At the r²SCAN+U level, monoclinic FeO4P (space group P21/c) shows a constant-volume specific heat (Cv, 298 K) of 0.650 J g⁻¹ K⁻¹.
At the r²SCAN+U level, monoclinic Fe2O5Pd (space group C2/c) shows a constant-volume specific heat (Cv, 298 K) of 0.499 J g⁻¹ K⁻¹.
At the r²SCAN+rVV10 level, AgAlCl5 (space group C2/c) shows a constant-volume specific heat (Cv, 298 K) of 0.509 J g⁻¹ K⁻¹.
According to r²SCAN+U, monoclinic NbO4V (space group C2/m) has a constant-volume specific heat (Cv, 298 K) of 0.536 J g⁻¹ K⁻¹.
According to r²SCAN+rVV10, monoclinic AgBiSe3Sr (space group P21/m) has a constant-volume specific heat (Cv, 298 K) of 0.228 J g⁻¹ K⁻¹.
At the r²SCAN+rVV10 level, monoclinic RbS3SiTl (space group C2/m) shows a constant-volume specific heat (Cv, 298 K) of 0.324 J g⁻¹ K⁻¹.
At the r²SCAN level, orthorhombic BaF3 (space group Pmmn) shows a constant-volume specific heat (Cv, 298 K) of 0.475 J g⁻¹ K⁻¹.
According to r²SCAN, monoclinic Ba2Gd2O13Si4 (space group C2/c) has a constant-volume specific heat (Cv, 298 K) of 0.401 J g⁻¹ K⁻¹.